DFT results

Compound; Symmetry; Case; experiment; Theory; Remark; Result
Ba2 Ca2 Hf3 O12 Ti1; P-4, no. 81; -; -; LDA; -; "harmonic mean of the directional hole effective masses 1.214 m₀; enthalpy of mixing ΔH_mix from the I-42m end members BaCaTi2O6 and BaCaHf2O6 6.950 meV per atom"
Bi2 S1 Te2; R-3m, no. 166; ultrathin sheet, 3 ML; -; PBE+D3(BJ); -; cleavage energy Ecl 0.42 J/m^2
Ga4AlP4As; Cm; -; -; r2SCAN; -; "a-axis length 12.89 Å; cell length b 3.887 Å; lattice parameter c 9.518 Å"
perovskite strontium stannate; Pnma, no. 62; (001) surface, 5.8 Å slab; -; PBE; -; "average nearest-neighbor distance 2.096 Å; slab thickness d between the centres of the outermost atoms 4.921 Å; shortest interatomic contact 1.964 Å"
RbAlGeO4; P63; -; -; PBE; -; formation energy per atom -2.27 eV/atom
Re1 S4 V1; -; ultrathin sheet; -; HSE06; -; theoretical Eg 1.73 eV
SnSe2; Fd-3m; -; SnSe2 (trigonal, P-3m1): density = 6.01 g/cm³; PBE; -; "ρ 5.431 g/cm^3; average nearest-neighbor distance 2.752 Å; a-axis length 11.06 Å; mean Se–neighbor distance (3 nearest neighbors) 2.752 Å"
TiCu; P-6m2; (11-20) surface, 4.1 Å film; -; BLYP; -; theoretical Eg 0.00 eV
O4 Ti1 W1; P21/c, no. 14; (001) surface, 7.5 Å slab; -; PBE; -; "average nearest-neighbor distance 1.902 Å; slab thickness d between the centres of the outermost atoms 6.354 Å; shortest interatomic contact 1.841 Å"
Sr2AgO4; I4/mmm; (001) surface, 12.5 Å film; -; PBE; -; WF 4.10 eV
diniobium carbide (Nb2C); -; (10-10) slab, thickness ≈ 8 Å, Ti substituted for the outermost Nb; -; PBE; -; net magnetic moment μ 0.15 μB/atom
As4 In5 P1; R3m, no. 160; (11-20) surface, 4.3 Å slab; -; r2SCAN; -; VBM depth below vacuum 5.38 eV
TaNbC2; P-6m2; -; -; PBE; -; formation energy per atom -0.23 eV/atom
S2 W1 Zr1; Pmm2, no. 25; -; -; PET-OMat-S (machine-learned potential); -; "polycrystalline shear modulus in the Voigt-Reuss-Hill approximation 72.14 GPa; VRH-averaged elastic modulus E 188.2 GPa; ν_VRH 0.305"
N3 Sc2 Y1; C2/m, no. 12; carbon-on-nitrogen substitution (site 3 of 4), 1 in every 12 substituted; -; PBE+rVV10L; -; theoretical energy of the lowest unoccupied state relative to the highest occupied state 0.000 eV
chalcopyrite silver indium selenide; I-42d, no. 122; (110) surface, 8.6 Å slab; -; r2SCAN; -; "average nearest-neighbor distance 2.565 Å; slab thickness d between the centres of the outermost atoms 7.506 Å; shortest interatomic contact 2.495 Å"
PbSb2O6-type SrSb2O6; P-31m; neutral O vacancy, 27-atom cell; -; PBEsol; -; greatest distance moved by any host atom 0.174 Å
MgPbI4; P-3m1; neutral Mg vacancy, 24-atom cell, from the pure elements; -; PBE+D3(BJ); -; formation energy 4.64 eV
rock-salt cesium hydride; -; -; band gap = 4.4 eV (at zero pressure); HSE06@PBE; -; theoretical Eg 3.17 eV
indium (In); I4/mmm, no. 139; (001) surface, 13.6 Å slab; In (I4/mmm): mean surface energy = 0.674 J/m² (high temperature, near melting point); LDA; doubtful: it includes the strain energy of another functional's geometry; specific surface energy 0.55 J/m^2
Al2 Ga3 In1 P6; P-4m2, no. 115; neutral aluminum-on-phosphorus antisite (site 1 of 3), 24-atom supercell, elemental reference states; -; PET-OMat-S (machine-learned potential); -; formation energy 3.26 eV
chalcopyrite-type NaPN2; -; -; -; PBEsol; -; theoretical Eg 4.62 eV
C2 Ta1 Zr1; P4/mmm, no. 123; -; -; LAK; doubtful; average DOS within approximately ±0.4 eV of the Fermi level 0.262 states/eV per atom
C1 Cs2 Ge1 S1; P-6m2, no. 187; -; -; PET-OMAD-S (machine-learned potential); -; V/N 25.5 Å³/atom